DFT results

[r2SCAN+rVV10, against HSE06's band edges] monoclinic Be4CdTe5 (space group C2), hydrogen interstitial (H_i): trap depth of the deepest defect level, relative to the nearest band edge = 0.76 eV, donor ionization energy = 1.90 eV, acceptor charge transition level referenced to the VBM = 0.76 eV, formation energy of interstitial H⁺ with the Fermi level at the valence band maximum = 1.33 eV